Calculated properties

## CoPt2Cu2 [R3m]
MACE-MPA-0 (machine-learned potential) results
elastic constant C44: 55.76 GPa
VRH Poisson's ratio: 0.333
polycrystalline longitudinal elastic wave velocity v_l: 4.504 km/s
isotropic aggregate V_S: 2.253 km/s
Debye temperature derived from elastic moduli: 315.6 K